First-principles data

r2SCAN+rVV10//rev-vdW-DF2 predicts that breakdown of RuCl2(CO)2* into RuCl2(CO)* and CO* on an Ru(0001) surface carrying a preadsorbed O layer of 9.8 atoms per nm² (slab cell with a surface area of 1.02 nm²) (remark: this method puts whole depositions too far uphill; the layer rearranges into a higher form than its reference, and a lower one may exist) has a surface reaction energy ΔE, each adsorbate in its own cell of -0.37 eV. optB88-vdW//rev-vdW-DF2 gives the elementary step CH<sub>2</sub>* + O* → CH* + OH* on Mo(111) (remark: not checked against measurements) a surface reaction energy ΔE, each adsorbate in its own cell of 0.17 eV.